DFT results

1. CrHfN<sub>2</sub> [No. 187]: DFT (PBEsol) density of states within about 0.2 eV of the Fermi energy 0.522 states/eV per atom, spin polarization near E<sub>F</sub> 30.33 %, Voigt–Reuss–Hill shear modulus 67.13 GPa, Young's modulus E in the Hill approximation 185.3 GPa, elastic constant C<sub>11</sub> 430.1 GPa, elastic constant C<sub>12</sub> 134.9 GPa
2. HfZrVN3 [P3m1], +4.5% shear strain between [11-20] and [0001]: DFT (PBE) (remark: doubtful) density of states within about 0.2 eV of the Fermi energy 0.522 states/eV per atom, energy difference ΔE with respect to the unstrained lattice 12.60 meV/atom, τ 8.201 GPa